Calculated properties

We ran r²SCAN on SnCdPb2Te4 (P2/m) and found that its mean bond length at the Pb site for 6-fold coordination is 3.253 Å.
When PbBa3SbSe2Br (Immm) is calculated with r²SCAN, the mean bond length at the Pb site for 6-fold coordination is 3.332 Å.
We ran r²SCAN on PbIn5Fe6 (Immm) and found that its mean bond length at the Pb site for 6-fold coordination is 2.675 Å.
We ran r²SCAN on SnPbSSe (P2/m) and found that its mean bond length at the Pb site for 6-fold coordination is 3.034 Å.
We ran GGA-PBEsol on Ba2SnPbO6 (C2/m) and found that its mean bond length at the Pb site for 6-fold coordination is 2.172 Å and its mean bond length at the Sn site for 6-fold coordination is 2.071 Å.